When In_Si point defect close to the interface of amorphous SiO2 on amorphous InGaZnO4 (interface 2, depth 0.3 Å into a-SiO2, 4 oxygen neighbors) is calculated with hybrid DFT (HSE06) (remark: one site in one model; shallow levels aren't counted), the energetically favored charge state with the Fermi level at the top of the valence band of amorphous InGaZnO4 is 1 e and the most stable charge state when E_F lies at the CBM of a-InGaZnO4 is -1 e. When Zn_Al point defect close to the interface of amorphous Al2O3 on amorphous InGaZnO4 (interface 2, depth 1.3 Å into a-Al2O3, 4 oxygen neighbors) is calculated with DFT (r2SCAN) (remark: one site in one model; shallow levels aren't counted), the energetically favored charge state with the Fermi level at the top of the valence band of amorphous InGaZnO4 is 0.00 e and the most stable charge state when E_F lies at the CBM of a-InGaZnO4 is -1 e. We ran TASK on near-interface Sn_Ga plus F in an a-HfO2/a-InGaZnO4 stack (1.1 Å from interface 1 on the amorphous InGaZnO4 side) (remark: one site in one model; shallow levels aren't counted; the passivant doesn't stay bonded at the defect; includes a wider rearrangement of the stack) and found that its energetically favored charge state with the Fermi level at the top of the valence band of amorphous InGaZnO4 is 2 e and its most stable charge state when E_F lies at the CBM of a-InGaZnO4 is 0.00 e.